{"compound": "PbSn₄O₉", "space_group": "C2, no. 5", "method": "HSE12s", "volume [Å³ per atom]": 15.5}